Simulation summary

Within SevenNet-0 (machine-learned potential), trigonal Sr3HfFeRuO9 [No. 156] (remark: doubtful: the cell and its end members may not have kept one structure) is found to have a mixing energy relative to Sr3HfFe2O9 and Sr3HfRu2O9 in the P-3m1 structure of -64.16 meV atom⁻¹.